{"formula": "Y8Sn5Bi", "sg": "I-4", "case": "neutral Y-on-Sn antisite (site 2 of 2), 28-atom cell, from the pure elements", "xc": "SCAN", "remark": "doubtful: it includes the strain energy of another functional's geometry", "formation enthalpy [eV]": 4.01}
{"formula": "orthorhombic Ir3Fe3Ni", "sg": "Cmcm, No. 63", "xc": "DFT-PBEsol", "remark": "not the ground state", "bulk modulus B_0 [GPa]": 238}
{"formula": "orthorhombic Sr2Zn3O5(010) surface", "sg": "Immm, No. 71", "case": "4.2 Å thin film", "xc": "DFT-r2SCAN", "calculated minimum direct band gap [eV]": 2.426}
{"formula": "rhombohedral Sr3Sc4O9", "sg": "R3, No. 146", "case": "K replacing Sr (K_Sr) (site 3 of 3), sublattice concentration 1/6", "xc": "r2SCAN+D3(BJ)-ATM", "substitution energy [eV]": 4.54}
{"formula": "tetragonal BaPt2Al2", "sg": "I4/mmm, No. 139", "xc": "r2SCAN+D3(BJ)+SOC", "electronic DOS in a window of about ±0.2 eV centered on the Fermi energy [states/eV per atom]": 0.426}
{"formula": "tetragonal LaScPd6", "sg": "P4/mmm, No. 123", "xc": "DFT-PBEsol", "electronic DOS in a window of about ±0.4 eV centered on the Fermi energy [states/eV per atom]": 0.541}
{"formula": "rhombohedral Sc4Co2Au(0001) surface", "sg": "R-3m, No. 166", "case": "7.1 Å thin film", "xc": "DFT-HSE06", "workfunction [eV]": 2.76}
{"formula": "tetragonal Ti2VCN2", "sg": "I4/mmm, No. 139", "xc": "DFT-r2SCAN", "lattice constant a [Å]": 2.961, "unit-cell edge length c [Å]": 12.77, "mass per unit volume [g/cm³]": 5.535, "average nearest-neighbour interatomic distance [Å]": 2.078, "minimum nearest-neighbour distance [Å]": 2.061}
{"formula": "Sc2SiSe", "sg": "Cmcm", "case": "(001) surface, 7.4 Å film", "xc": "r2SCAN+SOC", "workfunction [eV]": 3.45}
{"formula": "rhombohedral Nb4Rh", "sg": "R-3m, No. 166", "xc": "DFT-PBEsol", "calculated bandgap energy [eV]": 0.00}
{"formula": "orthorhombic NbCoAl", "sg": "Amm2, No. 38", "case": "neutral Nb vacancy (V_Nb) (next to 5 Al, 7 Co and 4 Nb), 36-site supercell, all Δμ = 0 relative to the elemental phases", "xc": "DFT-r2SCAN", "formation enthalpy [eV]": 2.98}
{"formula": "monoclinic Be2ZnHgS4", "sg": "Pm, No. 6", "xc": "DFT-PBEsol", "average distance d_avg from Zn to the 4 nearest atoms [Å]": 2.318, "average distance d_avg from Hg to the 4 nearest atoms [Å]": 2.507}